cubic Rh (No. 225), open ledge with line direction [11-2] on the (111)-oriented surface, unreconstructed, one layer high, from the vicinal (465) surface with terraces 13.3 Å wide by r²SCAN+rVV10 on rescaled PBEsol geometries (remark: this method missed its lab check; run without spin, though a magnetic state lies lower) → energy to form one repeat length of step edge 1062 meV, E_step per unit length 228.4 meV/Å
the third intermediate in the aqueous cleavage of the Si-O bond of Si(OSiH3)2(NH2)-OSiH3 (a cluster model of silicon oxynitride) by acid hydrolysis with H3O⁺, 3 further explicit waters, etchant at 1 mol/L, associative path; at this point: adduct by ωB97M-V/SMD//B3LYP-D4 → WBI of the Si–O bond to the leaving group 0.43, IAO atomic charge at the Si centre 1.87 e, IAO partial charge of the leaving oxygen atom -0.86 e
the reaction CNH* → NH* + C* on Si-terminated NiSi2(111) by harmonic transition-state theory on RPBE//rev-vdW-DF2 (remark: the surface itself rearranges; a lower minimum than the products' lies just after the saddle) → log₁₀(k_−1/s⁻¹), reverse step, per site with θ = 1 for each reacting adsorbate, T = 300 °C 6.0
electron-induced dipolar dissociation of gaseous SnCl2(NH2) into SnCl2⁺ and NH2⁻ by B2GP-PLYP-D3(BJ)//ωB97X-D3(BJ) (remark: not checked against measurements) → 0 K thermochemical threshold energy 10.51 eV
Si0.5Ge0.5(100)-(2×1), with one H on each dimer atom, etch step (*Si)2(*SiH)GeH + Cl2(g) → (*Si)(*SiH)GeHCl + *SiCl (Cl2 breaking the Ge-Si back bond), at a site where one Ge atom starts bonded to H at 1.54, Si at 2.40, Si at 2.41, Si at 2.44 Å, 1.22 nm² cell by HSE06-D3(BJ)//r²SCAN+rVV10 (remark: not checked against measurements; one random arrangement of the alloy) → E_ads of the reactant prior to reaction (more negative = stronger binding) -0.30 eV, E_rxn at the lowest-energy site found, separated reactants → product -1.93 eV
atomic N on B-precovered Mo(110) (23.2 B/nm²), 1.12 nm² cell by optB88-vdW//rev-vdW-DF2 (remark: the same calculation in rev-vdW-DF2 missed its lab check on clean surfaces) → reaction energy of formation from gaseous NH3 and gaseous H2 -0.65 eV, adsorption energy relative to that on the clean surface (positive = destabilized) 0.36 eV
reactant complex of the gas-phase ligand exchange Pt(MeCp)(CH3)3 + AlCl3 → Pt(MeCp)(CH3)2Cl + Al(CH3)Cl2, singlet by r²SCAN-D4//ωB97X-D3(BJ) (remark: not checked against measurements) → enthalpy at 298 K with respect to the infinitely separated reactants -49.9 kJ/mol
the gas-phase dissociative electron attachment e⁻ + VOBr → VO⁻ + Br by CCSD(T)//ωB97X-D3(BJ) (remark: not checked against measurements; some of this molecule's thresholds have a large triples correction; spin-contaminated) → 0 K thermochemical threshold energy 2.63 eV
isolated slab with 6 metal-atom layers built from bulk ferroelectric Pca21 Hf0.5Zr0.5O2 in the (001) orientation, polar axis c, Hf and Zr in alternate planes, with 1 HF taken up on each face per 26 Å² cell, faces named by its polarization as cut by HSE06 on r²SCAN+rVV10 geometries (remark: not checked against measurements; the film left that phase as it relaxed, and what it became depends on the search; sensitive to the arrangement of H; the k-mesh can miss a band edge) → ionisation energy of the positively polarised face 8.97 eV, IP on the negative side of the polarization 8.98 eV, χ (P⁺ surface) 3.54 eV, Eea (negatively polarised face) 3.54 eV, calculated band gap (counting any surface states) 5.44 eV
HCl attack on an Y(OH)2(H2O)-OY(OH)2(H2O) cluster representing Y2O3 with Y–O bond rupture in aqueous medium, 3 further explicit waters, etchant at 1 mol/L, its parts already together, a path on which the metal first binds the new group by r²SCAN-D4/SMD//B3LYP-D4 (remark: this method missed its lab check; includes the metal's uptake of water; the metal may hold too few waters; forms with a further bridge, which can be much lower, were left out) → G_rel of the reactant complex (RC) at 25 °C, with the infinitely separated reactants set to zero -129.8 kJ/mol, ΔG of TS1 for Y-Cl bond formation at 25 °C with respect to the separate reactants -108.4 kJ/mol, free energy at 25 °C of the intermediate with the bond unbroken and a new non-aqua ligand on the metal centre, relative to the isolated reactants -123.6 kJ/mol, G(TS2) − G(separated reactants) for the Y–O bond-breaking step at 25 °C -81.5 kJ/mol, G(product complex) − G(separated reactants) at 25 °C -88.9 kJ/mol
low-density a-InGaZnO4 (ρ = 5.24 g/cm³), O atom (bonded to 2 Ga and 2 Zn at 1.96 to 2.07 Å), defect-free, quenched sample 6 by LAK on r²SCAN geometries (remark: such values missed their lab check; a learned potential made the glass) → electric quadrupole coupling constant C_Q of the O-17 nucleus 1.65 MHz
monoclinic HfO2, boron at an interstitial site, charge +2, spin 1/2, about C1 symmetry, nucleus: O with 1 B at 1.44 Å and 3 Hf at 2.15 to 2.26 Å, 1.44 Å from the atom with the most spin by HSE06 (remark: this charge is never the stable one) → ¹⁷O principal hyperfine coupling constant (smallest in magnitude) -23.4 MHz, ¹⁷O HFC principal value Aii (second largest in magnitude) -23.7 MHz, ¹⁷O principal hyperfine coupling constant (largest in magnitude) -56.0 MHz, core-polarisation term of the isotropic ¹⁷O HFCC 7.66 MHz